We ran r2SCAN with HSE06's shift on amorphous Al32Si25Ti23Hf20 oxide (remark: a learned potential made the glass) and found that its calculated optical band gap (Tauc) is 4.332 eV and its real part of the refractive index at 633 nm is 1.869.